When ScTi5C6 in C2/m is calculated with r2SCAN meta-GGA, the colour parameter L* is 72, the CIELAB a* (+ red, − green) is 3, the b* value is 3 and the C*_ab is 4.
We ran r2SCAN meta-GGA on Os2GdB2 in Fddd, no. 70 and found that its shortest Os–B bond length is 2.07 Å and its shortest Gd–B bond length is 2.79 Å.
When stillwellite-type lead borophosphate is calculated with r2SCAN meta-GGA, the m_e* (DOS) is 1.8 m_e, the electron effective density of states (Nc) at 300 K is 5.8e+19 cm^-3, the energy separation to the next conduction band is 0.33 eV, the valence-band hole effective mass is 2.2 m_e, the m_h* (DOS) is 7.8 m_e and the valence-band effective DOS at 300 K is 5.5e+20 cm^-3.
We ran r2SCAN+rVV10 on C8H14N2O7S2 in P2/c, no. 13 and found that its m_e* is 13.00 m_e.
When Sc6GeAs2S3 in C2/m is calculated with r2SCAN meta-GGA (remark: metallic, and in good metals electrons carry most of the heat), the B/G is 1.45, the longitudinal speed of sound is 6.50 km/s, the transverse speed of sound is 3.90 km/s, the average sound velocity is 4.31 km/s, the Debye temp. is 479 K and the κ_ph,min is 1.1 W m⁻¹ K⁻¹.
We ran r2SCAN meta-GGA on magnesium silver antimonide (MgAgSb) in Pnma, no. 62 and found that its shortest Ag–Sb bond length is 2.80 Å and its shortest Mg–Sb bond length is 2.84 Å.
When PbHgBr2 in R-3m is calculated with r2SCAN+rVV10, the m_e* is 0.38 m_e.
When VTiO4 in C2, no. 5 is calculated with r2SCAN+U, the spin splitting between the valence band edges is 1.56 eV and the energy separation between the spin-up and spin-down conduction band minima is 0.59 eV.